Computed values

We ran r2SCAN+rVV10 on an O atom (in CHOS; bonded to C) of reacted COS (turned into CHOS (with H from the slab, on Ru)) on ruthenium (0001) bearing a complete H adlayer in the fcc positions (surface coverage 0.99 nm⁻²) (remark: other products may be lower) and found that its O–C bond length is 1.18 angstrom and its height h above the top non-H atom of the adsorbate-free slab is 4.1 angstrom.
When an O atom (neighbours In at 2.13 Å (which has 5 O), In at 2.15 Å (6 O), In at 2.51 Å (6 O), In at 2.54 Å (6 O); 1.97 Å from the defect) at an O vacancy (charge +2; the missing O was bonded to 4 In; nearest metals In at 2.0 Å, In at 2.4 Å, In at 2.5 Å, In at 2.7 Å and In at 3.2 Å) in amorphous form of In₂O₃ is calculated with r2SCAN ΔSCF (remark: not checked against measurements; a learned potential made the glass; includes a lasting rearrangement of the glass; without the cell's charged background, about 0.2 eV higher per unit of positive charge), the O 1s core-level binding energy shift relative to the O average in the defect-free film is 0.43 eV.
When gaseous Zr(OEt)2 (name: diethoxozirconium) is calculated with ωB97X-D3(BJ) (remark: a ground state's spin is unsure), the zero-point energy is 3.835 eV.
We ran transition-state theory on rev-vdW-DF2//r2SCAN+rVV10 (no better than guessing on published processes) on the initial uptake of methoxo(methyl)bis(methylcyclopentadienyl)hafnium after the inhibitor bis(dimethylamino)dimethylsilane (100 Pa; a full layer wherever it stays) on bare Cu(111) vs. a-HfO₂ (6.7 OH/nm²) (precursor pressure at the surface 10 Pa) (remark: this method missed its lab check on sticking probabilities; first steps on ideal surfaces, not a film's selectivity; one patch of a glass that a learned potential made; the limits are for a further step that takes 1 s or no time; this approach missed its lab check on selectivity; uptake on Cu(111) may be too high; uptake on HfO2 is rough) and found that its lower limit of log_10[R_uptake(Cu(111))/R_uptake(HfO₂)] at 150 °C is 13.9, its lower limit of log_10[R_uptake(Cu(111))/R_uptake(HfO₂)] at 250 °C is 11.4, its lower limit of log_10[R_uptake(Cu(111))/R_uptake(HfO₂)] at 350 °C is 9.7, its upper limit of log10(R_Cu(111)/R_HfO₂) for uptake at 150 °C is 23.7, its upper limit of log10(R_Cu(111)/R_HfO₂) for uptake at 250 °C is 19.4 and its upper limit of log10(R_Cu(111)/R_HfO₂) for uptake at 350 °C is 16.5.
When the reaction Ge-H* + SiMe3(NMe2) → Ge-SiMe3* + HNMe2 (ligand exchange on a hydrogen-ended surface) on H-terminated Ge(100)-(2×1) with one H per dimer atom (in-plane supercell area 1.28 nm²) is calculated with ωB97M-V//r2SCAN+rVV10 (remark: not checked against measurements), the adsorption energy prior to reaction, negative for binding is -0.52 eV, the reaction energy after desorption of the gaseous product, relative to the separated reactants is -0.10 eV, the reaction energy ΔE, separated reactants → adsorbed products (before desorption) is -0.44 eV and the energy of desorption of the gaseous product is 0.35 eV.
When an O atom (bonded to 1 In, 1 Ga and 1 Zn; 3.16 Å from the defect) at an O vacancy (charge 0; the missing O was bonded to 4 Zn; nearest metals Zn at 1.6 Å, Zn at 1.7 Å, Zn at 1.8 Å, Zn at 1.9 Å and Zn at 2.7 Å) in amorphous In-Ga-Zn oxide (In:Ga:Zn = 1:3:6) is calculated with HSE06 on r2SCAN geometries (remark: such values missed their lab check; a learned potential made the glass), the ¹⁷O quadrupole coupling C_Q (eQV_zz/h) is 4.03 MHz.
When the dissociation step *Mo(CO)(NO) → *Mo(NO) + *CO on the (321) facet of Mo is calculated with optB88-vdW//rev-vdW-DF2 (remark: the same calculation in rev-vdW-DF2 missed its lab check; a lower path, on which other bonds change too, may exist), the activation barrier relative to the adsorbed reactant is 0.79 eV.
When bis(ethylcyclopentadienyl)ruthenium adsorbed on a full inhibitor layer of pivalic acid (bound by tBuCOOH + NH2* → C5H9O2* + NH3; 3.4 per nm²) on non-crystalline Si₃N₄ with 4.3 surface NH₂ and 4.3 surface NH per square nanometer (in-plane cell area 1.16 nm²) is calculated with transition-state theory on r2SCAN+rVV10 (remark: not checked against measurements; one patch of a glass that a learned potential made; the slab has a lower form; with estimated vibrations), the log10 of the rate constant for non-dissociative desorption in s⁻¹ at 150 °C is 12.0.
We ran HSE06-D3(BJ) on r2SCAN+rVV10 geometries on one H₂ molecule on free-standing single-layer graphene with one N-substituted nanopore (six C atoms of one ring removed, 6 edge C → N) (remark: r2SCAN+rVV10 missed its lab check on the few such cases measured; one such state, which may not be the lowest) and found that its energy relative to the free gas (dissociated and chemisorbed) is -1.85 eV.
When aqueous C5H10NO4⁺ (singlet, protonated at amine N and carboxyl O ×2; ligand, in any protonation state: L-glutamate) is calculated with B3LYP-D4/C-PCM with 12 explicit outer waters, the avg. no. of H-bonds donated to outer H₂O is 4 and the average number of HBs accepted from the outer solvating waters is 3.3.
When an In atom (neighbours O at 2.09, 2.18, 2.20, 2.22 and 2.23 Å; nearest metal Ga at 3.26 Å; 2.3 Å from the defect) at an O vacancy (charge +1; the missing O was bonded to 2 In and 1 Ga; nearest metals Ga at 1.9 Å, In at 2.2 Å, In at 2.3 Å, Zn at 2.9 Å and In at 3.7 Å) in In-Ga-Zn oxide (amorphous, 1:2:1 metal atomic ratio) is calculated with HSE06 on r2SCAN geometries (remark: not checked against measurements; a learned potential made the glass; this method's Ga and In couplings were 30 to 70% too small in two measured radicals; the isotropic part lacks core polarization; this form is never the stable one in HSE06), the isotropic part of the ¹¹⁵In hyperfine tensor is 212 MHz, the principal value of A(¹¹⁵In) with the smallest magnitude is 200 MHz, the principal hyperfine parameter Aii of ¹¹⁵In (second largest in magnitude) is 200 MHz and the ¹¹⁵In HFCC (largest-magnitude principal component) is 234 MHz.
When an In atom (bonded to 6 O at 2.18 to 2.31 Å) in amorphous InZnO_x (In/Zn = 1/3) (non-defective cell, melt-quench realization 1) is calculated with HSE06 on r2SCAN geometries (remark: such values missed their lab check, which had only other elements; a learned potential made the glass), the quadrupole coupling constant C_Q of ¹¹⁵In is 139 MHz.
When a surface Cu atom (bonded to 9 Cu, and to Cl of the adsorbate; level with the adsorbate-free surface's top heavy atom; one of 6 alike) beside the adsorbed product of the step MoO2Cl* → MoO2* + Cl* (earlier: MoO2Cl2 dissociates at its bond to Cl) on bare Cu(111) (coverage 1.14 per nm²) is calculated with RPBE ΔSCF on r2SCAN+rVV10 geometries (remark: its lab check passed, but had no case like this; the product may have lower forms), the EB(Cu 2p3/2) (EF = 0, calibrated to one experimental line) is 932.56 eV and the Cu 2p3/2 core-level shift with respect to the substrate line is -0.25 eV.
When aluminum interstitial in amorphous Ru₄₆W₂₈N₂₆ (atom relaxed after insertion at the largest voids, unweighted mean over sites) is calculated with RPBE on r2SCAN geometries (remark: not checked against measurements; a learned potential made the glass; the glass settled further at some sites), the E_sol (ref. bulk Al) is -0.45 eV.
We ran r2SCAN + SOC on Pd5SnP in P4/mmm (r2SCAN structure) and found that its Sharvin conductance per unit area through the (001) plane is 0.523 ×10¹⁵ S/m², its Sharvin conductance per unit area through the (100) plane is 0.485 ×10¹⁵ S/m², its Sharvin conductance per unit area through the (110) plane is 0.549 ×10¹⁵ S/m², its Sharvin conductance per unit area through the (101) plane is 0.512 ×10¹⁵ S/m² and its Sharvin conductance per unit area through the (111) plane is 0.533 ×10¹⁵ S/m².
When a Si atom (bonded to H and 3 C) of intact adsorbed SiHMe3 on clean α-Al₂O₃(0001) (surface coverage 0.73 nm⁻²) is calculated with HSE06 ΔSCF on r2SCAN+rVV10 geometries (remark: its lab check passed, but had no case like this; at best metastable, as a reacted form is lower), the Si 2p3/2 binding energy (referenced to the vacuum level of the adsorbate-free surface, calibrated to one measured line) is 106.38 eV.